Formula, System, Theory, Perpendicular height of fluorine measured from the outermost atoms of the clean surface [angstrom], Nearest-neighbor F–Si distance [angstrom], Bader charge on F [e]
atomic fluorine adsorbed on the Co–Si-terminated (110) surface of CoSi2, "most favorable site, 1.2 F atoms nm⁻²", rev-vdW-DF2, 1.54, 1.66, -0.86